revPBE0+SOC run on Au3BrCl2Te6 (P1) (remark: doubtful: it includes the strain energy of another functional's geometry) finished: mixing energy relative to AuTe2Cl and AuTe2Br in the Cm structure = 0.916 meV atom⁻¹